Relaxed structures from a DFT study of Au on Ge's site at the 30° Shockley partial in Ge (Fd-3m)

They can include metastable forms and reference structures, such as a clean host or a free molecule. Learned potentials proposed many of the starting structures, and made any amorphous part.

The defect in the perfect supercell (AuGe575, charge -1), relaxed in r2SCAN:
576
Lattice="20.8635 -19.6703 0 20.8635 19.6703 0 0 0 16.0607" pbc="T T T"
Ge 20.866 -17.21 0.001
Ge 23.182 -16.393 0.001
Ge 16.229 -13.928 0.001
Ge 23.18 -13.935 0.002
Ge 18.547 -13.109 0.001
Ge 25.496 -13.119 0.001
Ge 11.589 -10.654 0
Ge 18.546 -10.652 0.001
Ge 25.495 -10.66 0.005
Ge 13.908 -9.834 0
Ge 20.864 -9.833 0.001
Ge 27.811 -9.845 0
Ge 13.91 -7.376 0
Ge 20.868 -7.375 0
Ge 27.837 -7.385 0.002
Ge 9.27 -6.557 -0.001
Ge 16.228 -6.556 0
Ge 23.188 -6.558 -0.001
Ge 9.274 -4.099 -0.001
Ge 16.231 -4.097 0
Ge 23.193 -4.099 0
Ge 4.634 -3.282 0
Ge 11.592 -3.278 0
Ge 18.549 -3.276 -0.001
Ge 4.635 -0.824 0
Ge 11.592 -0.82 0
Ge 18.548 -0.817 -0.001
Ge 25.51 -0.826 -0.001
Ge 32.471 -0.838 -0.001
Ge 39.414 -0.814 0.001
Ge 0.003 0.002 0.002
Ge 6.954 -0.005 0.001
Ge 13.91 0.002 0
Ge 20.867 0.002 -0.001
Ge 34.781 0.01 -0.001
Ge 6.953 2.452 0.001
Ge 13.908 2.461 -0.001
Ge 20.863 2.461 -0.001
Ge 27.823 2.45 -0.001
Ge 34.776 2.466 0.003
Ge 9.271 3.273 0.003
Ge 23.182 3.279 -0.001
Ge 37.095 3.285 0
Ge 9.268 5.729 0.001
Ge 23.178 5.738 -0.001
Ge 30.136 5.734 -0.001
Ge 11.587 6.552 0.006
Ge 18.534 6.569 -0.002
Ge 25.497 6.555 -0.001
Ge 32.454 6.557 0
Ge 25.494 9.014 -0.001
Ge 27.813 9.834 -0.001
Ge 13.874 9.907 0.007
Ge 27.815 12.293 -0.002
Ge 16.151 13.12 0.009
Ge 23.179 15.57 -0.001
Ge 18.55 16.396 0.006
Ge 13.795 12.379 0.067
Ge 19.704 -16.391 2.008
Ge 19.703 -13.932 2.009
Ge 26.658 -13.936 2.009
Ge 15.067 -13.11 2.008
Ge 22.02 -13.114 2.009
Ge 15.067 -10.652 2.008
Ge 22.02 -10.655 2.01
Ge 28.977 -10.658 2.008
Ge 10.429 -9.835 2.007
Ge 17.386 -9.833 2.008
Ge 24.336 -9.837 2.01
Ge 10.431 -7.377 2.006
Ge 17.388 -7.375 2.007
Ge 24.342 -7.378 2.008
Ge 31.294 -7.375 2.015
Ge 12.749 -6.556 2.007
Ge 19.706 -6.555 2.007
Ge 26.663 -6.565 2.003
Ge 5.795 -4.101 2.007
Ge 12.753 -4.098 2.007
Ge 19.71 -4.096 2.007
Ge 26.682 -4.106 2.001
Ge 33.612 -4.099 2.015
Ge 8.113 -3.281 2.008
Ge 15.071 -3.277 2.007
Ge 22.03 -3.278 2.006
Ge 29.012 -3.302 1.984
Ge 35.932 -3.278 2.006
Ge 1.162 -0.82 2.009
Ge 8.114 -0.823 2.008
Ge 15.071 -0.819 2.007
Ge 22.028 -0.819 2.006
Ge 28.993 -0.838 2
Ge 35.934 -0.819 2.007
Ge 3.479 -0.001 2.009
Ge 10.433 -0.003 2.009
Ge 17.388 0.004 2.006
Ge 24.348 -0.003 2.005
Ge 31.306 -0.003 2.001
Ge 38.251 0.003 2.008
Ge 3.479 2.457 2.009
Ge 10.432 2.454 2.009
Ge 17.384 2.464 2.004
Ge 24.343 2.456 2.006
Ge 31.299 2.457 2.006
Ge 38.251 2.461 2.009
Ge 5.796 3.276 2.009
Ge 12.75 3.274 2.01
Ge 19.703 3.283 2.006
Ge 26.662 3.274 2.006
Ge 33.615 3.284 2.008
Ge 12.748 5.731 2.01
Ge 19.697 5.743 2.004
Ge 26.658 5.734 2.006
Ge 33.612 5.741 2.009
Ge 8.112 6.554 2.009
Ge 15.061 6.566 2.008
Ge 22.017 6.559 2.006
Ge 28.975 6.556 2.006
Ge 15.045 9.028 1.997
Ge 22.013 9.018 2.004
Ge 28.974 9.014 2.006
Ge 10.43 9.835 2.006
Ge 17.365 9.849 2.004
Ge 24.333 9.834 2.006
Ge 17.37 12.31 1.998
Ge 24.334 12.293 2.003
Ge 19.695 13.116 2.009
Ge 26.654 13.111 2.006
Ge 19.71 15.575 2.01
Ge 22.026 16.392 2.01
Ge 33.611 -6.556 2.101
Ge 20.864 -17.212 4.016
Ge 23.182 -16.392 4.016
Ge 16.226 -13.932 4.016
Ge 23.181 -13.934 4.016
Ge 18.543 -13.112 4.016
Ge 25.499 -13.115 4.016
Ge 11.588 -10.653 4.015
Ge 18.543 -10.653 4.016
Ge 25.499 -10.656 4.016
Ge 13.907 -9.833 4.015
Ge 20.861 -9.834 4.016
Ge 27.816 -9.837 4.015
Ge 13.909 -7.375 4.015
Ge 20.863 -7.375 4.015
Ge 27.812 -7.378 4.018
Ge 9.27 -6.558 4.014
Ge 16.227 -6.555 4.015
Ge 23.181 -6.557 4.015
Ge 30.129 -6.563 4.016
Ge 9.274 -4.1 4.015
Ge 16.232 -4.097 4.015
Ge 23.192 -4.098 4.013
Ge 30.144 -4.104 4.015
Ge 37.09 -4.095 4.014
Ge 4.639 -3.28 4.016
Ge 11.593 -3.28 4.015
Ge 18.55 -3.276 4.015
Ge 25.515 -3.283 4.008
Ge 32.458 -3.27 4.016
Ge 4.639 -0.821 4.016
Ge 11.593 -0.822 4.016
Ge 18.549 -0.817 4.014
Ge 25.508 -0.824 4.013
Ge 32.454 -0.814 4.017
Ge 39.41 -0.82 4.015
Ge 0.001 0 4.016
Ge 6.956 -0.002 4.016
Ge 13.912 -0.002 4.016
Ge 20.868 0.002 4.015
Ge 27.828 -0.011 4.008
Ge 34.774 0.002 4.014
Ge 6.956 2.457 4.016
Ge 13.911 2.456 4.016
Ge 20.863 2.461 4.014
Ge 27.822 2.45 4.012
Ge 34.773 2.46 4.015
Ge 9.274 3.277 4.016
Ge 16.228 3.279 4.015
Ge 23.183 3.278 4.015
Ge 30.137 3.279 4.012
Ge 37.09 3.281 4.016
Ge 9.273 5.736 4.016
Ge 16.223 5.738 4.013
Ge 23.178 5.737 4.014
Ge 30.134 5.737 4.014
Ge 11.591 6.557 4.016
Ge 18.539 6.563 4.013
Ge 25.497 6.554 4.015
Ge 32.452 6.559 4.016
Ge 11.587 9.015 4.015
Ge 18.533 9.023 4.01
Ge 25.495 9.013 4.014
Ge 13.906 9.835 4.021
Ge 20.854 9.837 4.013
Ge 27.813 9.833 4.014
Ge 20.862 12.296 4.013
Ge 27.815 12.292 4.013
Ge 16.226 13.115 4.019
Ge 23.181 13.112 4.015
Ge 23.185 15.571 4.016
Ge 18.545 16.392 4.015
Ge 13.912 12.291 4.061
Ge 19.704 -16.392 6.023
Ge 19.703 -13.933 6.023
Ge 26.659 -13.934 6.023
Ge 15.066 -13.111 6.023
Ge 22.021 -13.113 6.023
Ge 15.066 -10.653 6.023
Ge 22.021 -10.655 6.023
Ge 28.976 -10.655 6.023
Ge 10.428 -9.834 6.023
Ge 17.384 -9.833 6.023
Ge 24.339 -9.836 6.023
Ge 10.43 -7.376 6.023
Ge 17.386 -7.374 6.023
Ge 24.337 -7.377 6.023
Ge 31.291 -7.377 6.023
Ge 12.749 -6.557 6.023
Ge 19.704 -6.554 6.023
Ge 26.653 -6.559 6.023
Ge 33.608 -6.553 6.023
Ge 5.799 -4.1 6.022
Ge 12.752 -4.099 6.023
Ge 19.712 -4.095 6.023
Ge 26.665 -4.1 6.023
Ge 33.613 -4.094 6.022
Ge 8.116 -3.28 6.022
Ge 15.071 -3.279 6.023
Ge 22.033 -3.278 6.023
Ge 28.985 -3.283 6.023
Ge 35.933 -3.277 6.022
Ge 1.161 -0.82 6.022
Ge 8.116 -0.822 6.023
Ge 15.072 -0.821 6.023
Ge 22.029 -0.819 6.023
Ge 28.982 -0.824 6.023
Ge 35.931 -0.818 6.022
Ge 3.479 -0.001 6.023
Ge 10.434 -0.002 6.023
Ge 17.39 0.001 6.023
Ge 24.349 -0.004 6.023
Ge 31.296 0.007 6.022
Ge 38.25 0 6.022
Ge 3.479 2.458 6.023
Ge 10.433 2.457 6.023
Ge 17.387 2.46 6.023
Ge 24.343 2.456 6.023
Ge 31.294 2.463 6.022
Ge 38.25 2.459 6.023
Ge 5.796 3.278 6.023
Ge 12.751 3.277 6.023
Ge 19.704 3.282 6.023
Ge 26.663 3.27 6.023
Ge 33.613 3.281 6.022
Ge 12.748 5.735 6.023
Ge 19.699 5.742 6.023
Ge 26.658 5.731 6.023
Ge 33.612 5.739 6.022
Ge 8.114 6.557 6.023
Ge 15.068 6.553 6.023
Ge 22.019 6.558 6.023
Ge 28.974 6.556 6.022
Ge 15.064 9.008 6.023
Ge 22.014 9.017 6.022
Ge 28.973 9.015 6.023
Ge 10.431 9.834 6.023
Ge 17.379 9.839 6.023
Ge 24.335 9.834 6.023
Ge 17.391 12.299 6.023
Ge 24.341 12.292 6.022
Ge 19.708 13.114 6.023
Ge 26.658 13.111 6.023
Ge 19.706 15.574 6.022
Ge 22.024 16.391 6.022
Ge 20.864 -17.212 8.03
Ge 23.182 -16.392 8.03
Ge 16.226 -13.931 8.03
Ge 23.181 -13.934 8.03
Ge 18.544 -13.112 8.03
Ge 25.499 -13.114 8.03
Ge 11.588 -10.653 8.03
Ge 18.543 -10.653 8.03
Ge 25.499 -10.656 8.03
Ge 13.907 -9.833 8.031
Ge 20.861 -9.834 8.03
Ge 27.816 -9.837 8.031
Ge 13.909 -7.375 8.031
Ge 20.863 -7.375 8.031
Ge 27.812 -7.378 8.029
Ge 9.271 -6.558 8.031
Ge 16.227 -6.555 8.031
Ge 23.181 -6.557 8.032
Ge 30.129 -6.563 8.03
Ge 9.274 -4.1 8.03
Ge 16.232 -4.097 8.031
Ge 23.192 -4.099 8.034
Ge 30.144 -4.103 8.031
Ge 37.09 -4.095 8.031
Ge 4.639 -3.28 8.029
Ge 11.593 -3.28 8.03
Ge 18.551 -3.276 8.031
Ge 25.515 -3.283 8.038
Ge 32.458 -3.269 8.028
Ge 4.639 -0.821 8.029
Ge 11.593 -0.822 8.03
Ge 18.549 -0.817 8.032
Ge 25.508 -0.824 8.033
Ge 32.454 -0.813 8.027
Ge 39.41 -0.82 8.03
Ge 0.001 0 8.03
Ge 6.956 -0.001 8.03
Ge 13.912 -0.002 8.03
Ge 20.868 0.002 8.031
Ge 27.829 -0.011 8.037
Ge 34.774 0.003 8.03
Ge 6.956 2.457 8.03
Ge 13.911 2.456 8.03
Ge 20.863 2.461 8.032
Ge 27.822 2.45 8.034
Ge 34.772 2.461 8.029
Ge 9.274 3.278 8.03
Ge 16.227 3.279 8.032
Ge 23.183 3.277 8.031
Ge 30.137 3.279 8.032
Ge 37.09 3.281 8.03
Ge 9.273 5.736 8.03
Ge 16.223 5.738 8.034
Ge 23.178 5.737 8.032
Ge 30.134 5.738 8.031
Ge 11.591 6.557 8.031
Ge 18.539 6.563 8.032
Ge 25.498 6.554 8.031
Ge 32.452 6.56 8.03
Ge 11.587 9.016 8.032
Ge 18.533 9.023 8.035
Ge 25.495 9.013 8.031
Ge 13.906 9.836 8.026
Ge 20.855 9.837 8.032
Ge 27.814 9.833 8.031
Ge 13.912 12.291 7.985
Ge 20.863 12.296 8.032
Ge 27.816 12.292 8.032
Ge 16.226 13.116 8.025
Ge 23.181 13.112 8.03
Ge 23.185 15.571 8.029
Ge 18.545 16.392 8.03
Ge 33.61 -6.554 9.945
Ge 19.705 -16.39 10.037
Ge 19.704 -13.932 10.037
Ge 26.658 -13.936 10.037
Ge 15.068 -13.11 10.037
Ge 22.021 -13.114 10.037
Ge 15.067 -10.652 10.038
Ge 22.02 -10.655 10.037
Ge 28.976 -10.657 10.038
Ge 10.429 -9.835 10.039
Ge 17.386 -9.832 10.038
Ge 24.337 -9.837 10.037
Ge 10.431 -7.377 10.039
Ge 17.388 -7.374 10.039
Ge 24.342 -7.379 10.039
Ge 31.293 -7.374 10.032
Ge 12.749 -6.556 10.039
Ge 19.706 -6.555 10.04
Ge 26.663 -6.565 10.043
Ge 5.795 -4.101 10.038
Ge 12.752 -4.098 10.038
Ge 19.71 -4.096 10.039
Ge 26.682 -4.106 10.046
Ge 33.612 -4.097 10.029
Ge 8.113 -3.281 10.037
Ge 15.071 -3.278 10.039
Ge 22.03 -3.278 10.04
Ge 35.931 -3.277 10.039
Ge 1.163 -0.819 10.036
Ge 8.115 -0.823 10.037
Ge 15.071 -0.819 10.039
Ge 22.028 -0.819 10.04
Ge 28.993 -0.838 10.046
Ge 35.934 -0.818 10.037
Ge 3.479 -0.001 10.036
Ge 10.433 -0.003 10.037
Ge 17.388 0.004 10.04
Ge 24.348 -0.003 10.041
Ge 31.306 -0.002 10.043
Ge 38.251 0.003 10.037
Ge 3.479 2.457 10.037
Ge 10.432 2.454 10.037
Ge 17.384 2.464 10.042
Ge 24.343 2.456 10.04
Ge 31.299 2.458 10.039
Ge 38.251 2.461 10.037
Ge 5.796 3.276 10.037
Ge 12.75 3.275 10.036
Ge 19.703 3.283 10.04
Ge 26.662 3.274 10.04
Ge 33.614 3.284 10.036
Ge 12.748 5.731 10.037
Ge 19.697 5.743 10.042
Ge 26.658 5.733 10.039
Ge 33.613 5.741 10.037
Ge 8.112 6.555 10.037
Ge 15.06 6.567 10.038
Ge 22.017 6.559 10.04
Ge 28.976 6.555 10.04
Ge 15.045 9.029 10.049
Ge 22.013 9.018 10.041
Ge 28.974 9.014 10.039
Ge 10.43 9.835 10.04
Ge 17.365 9.849 10.04
Ge 24.333 9.834 10.039
Ge 17.37 12.31 10.046
Ge 24.334 12.293 10.041
Ge 19.695 13.116 10.036
Ge 26.654 13.111 10.04
Ge 19.71 15.575 10.035
Ge 22.027 16.392 10.035
Ge 29.012 -3.302 10.062
Ge 20.866 -17.209 12.044
Ge 23.182 -16.393 12.044
Ge 16.229 -13.928 12.044
Ge 23.18 -13.935 12.044
Ge 18.547 -13.109 12.045
Ge 25.496 -13.119 12.045
Ge 11.589 -10.654 12.046
Ge 18.546 -10.651 12.045
Ge 25.495 -10.66 12.043
Ge 13.908 -9.834 12.046
Ge 20.865 -9.833 12.046
Ge 27.811 -9.845 12.046
Ge 13.909 -7.376 12.046
Ge 20.868 -7.375 12.046
Ge 27.837 -7.385 12.045
Ge 9.27 -6.557 12.046
Ge 16.228 -6.555 12.046
Ge 23.188 -6.558 12.048
Ge 9.274 -4.099 12.045
Ge 16.231 -4.097 12.046
Ge 23.193 -4.099 12.047
Ge 37.099 -4.088 12.046
Ge 4.634 -3.282 12.045
Ge 11.592 -3.278 12.046
Ge 18.549 -3.276 12.047
Ge 25.515 -3.285 12.05
Ge 4.636 -0.824 12.045
Ge 11.592 -0.82 12.046
Ge 18.548 -0.817 12.047
Ge 25.51 -0.826 12.047
Ge 32.471 -0.836 12.046
Ge 39.414 -0.814 12.044
Ge 0.003 0.002 12.043
Ge 6.954 -0.005 12.044
Ge 13.91 0.002 12.046
Ge 20.867 0.002 12.047
Ge 27.831 -0.01 12.049
Ge 34.781 0.01 12.045
Ge 6.953 2.453 12.045
Ge 13.908 2.461 12.047
Ge 20.863 2.461 12.047
Ge 27.823 2.45 12.047
Ge 34.776 2.466 12.042
Ge 9.271 3.273 12.043
Ge 16.223 3.291 12.049
Ge 23.182 3.278 12.047
Ge 30.14 3.274 12.048
Ge 37.095 3.286 12.045
Ge 9.268 5.729 12.045
Ge 23.178 5.738 12.047
Ge 30.137 5.734 12.046
Ge 11.587 6.553 12.04
Ge 18.534 6.569 12.047
Ge 25.497 6.555 12.046
Ge 32.454 6.557 12.046
Ge 11.582 9.007 12.049
Ge 25.495 9.014 12.046
Ge 20.847 9.84 12.047
Ge 27.813 9.834 12.046
Ge 13.874 9.908 12.039
Ge 27.815 12.293 12.046
Ge 13.796 12.38 11.978
Ge 16.152 13.121 12.035
Ge 23.167 13.112 12.048
Ge 23.179 15.57 12.046
Ge 18.55 16.396 12.038
Ge 30.177 -6.606 12.086
Ge 30.192 -4.138 12.069
Ge 32.515 -3.306 12.085
Ge 16.213 5.754 12.052
Ge 18.524 9.029 12.05
Ge 20.843 12.299 12.051
Ge 19.721 -16.371 14.053
Ge 26.636 -13.967 14.054
Ge 19.714 -13.918 14.053
Ge 15.069 -13.111 14.053
Ge 22.03 -13.105 14.054
Ge 15.068 -10.653 14.053
Ge 28.923 -10.723 14.053
Ge 22.027 -10.649 14.054
Ge 10.429 -9.835 14.053
Ge 17.386 -9.833 14.054
Ge 24.345 -9.834 14.054
Ge 31.352 -7.526 14.053
Ge 10.431 -7.377 14.053
Ge 17.388 -7.375 14.053
Ge 24.354 -7.376 14.054
Ge 12.749 -6.556 14.053
Ge 19.707 -6.556 14.054
Ge 26.677 -6.567 14.054
Au 33.592 -6.544 14.052
Ge 5.795 -4.1 14.053
Ge 12.752 -4.098 14.053
Ge 19.711 -4.097 14.053
Ge 26.683 -4.107 14.054
Ge 33.78 -4.105 14.052
Ge 8.113 -3.28 14.053
Ge 15.07 -3.277 14.053
Ge 22.031 -3.279 14.054
Ge 29.008 -3.298 14.054
Ge 36.005 -3.181 14.052
Ge 1.154 -0.827 14.053
Ge 8.114 -0.821 14.053
Ge 15.07 -0.819 14.053
Ge 22.028 -0.82 14.053
Ge 28.995 -0.837 14.053
Ge 35.978 -0.749 14.053
Ge 3.47 -0.012 14.053
Ge 10.432 0 14.053
Ge 17.387 0.005 14.053
Ge 24.348 -0.003 14.053
Ge 31.313 -0.012 14.053
Ge 38.285 0.045 14.053
Ge 3.467 2.443 14.053
Ge 31.302 2.45 14.053
Ge 10.431 2.458 14.053
Ge 17.383 2.465 14.053
Ge 24.343 2.456 14.053
Ge 38.272 2.491 14.053
Ge 5.781 3.254 14.053
Ge 12.748 3.283 14.053
Ge 19.702 3.285 14.053
Ge 26.663 3.273 14.053
Ge 33.617 3.279 14.053
Ge 12.743 5.742 14.053
Ge 19.696 5.745 14.053
Ge 26.658 5.733 14.053
Ge 33.614 5.738 14.053
Ge 8.082 6.508 14.054
Ge 15.048 6.598 14.053
Ge 22.016 6.56 14.053
Ge 28.976 6.555 14.053
Ge 22.011 9.019 14.053
Ge 28.974 9.014 14.053
Ge 15.024 9.069 14.053
Ge 10.359 9.738 14.054
Ge 24.332 9.835 14.053
Ge 17.354 9.856 14.053
Ge 17.32 12.315 14.053
Ge 24.333 12.294 14.053
Ge 19.658 13.115 14.053
Ge 26.653 13.112 14.053
Ge 19.696 15.573 14.053
Ge 22.015 16.386 14.053
Ge 30.177 -6.606 16.021
Ge 30.192 -4.139 16.038
Ge 32.516 -3.307 16.02
Ge 37.099 -4.089 16.058
Ge 25.515 -3.285 16.058
Ge 27.831 -0.01 16.057
Ge 16.222 3.291 16.058
Ge 30.14 3.275 16.059
Ge 16.213 5.754 16.054
Ge 11.582 9.007 16.058
Ge 18.524 9.029 16.056
Ge 20.847 9.84 16.059
Ge 20.842 12.299 16.054
Ge 23.167 13.112 16.058
